Simulation summary

We ran DFT-PBEsol on tetragonal MnPt3 (space group P4/mmm, no. 123) (+2.4% biaxial strain parallel to (001)) and found that its out-of-plane strain ε⊥ for the (001) orientation is -2.654 %.

We ran hybrid DFT (HSE06) on hexagonal InB2P3 (space group P6_3/m, no. 176) and found that its computed VBM–CBM gap is 0.00 eV.

When tetragonal Co4Pt5In (space group P4/mmm, no. 123) is calculated with hybrid DFT (HSE06) (remark: doubtful: the cell isn't fully relaxed), the N(E) within ~0.2 eV of EF is 0.288 states/eV per atom, the spin polarization ratio near the Fermi energy is -26.63 % and the maximum atom-resolved spin moment is 2.473 Bohr magnetons.

We ran DFT (LDA) on cubic PuCd3 (space group Pm-3m, no. 221) (remark: not the ground state) and found that its bulk modulus B0 is 64 GPa.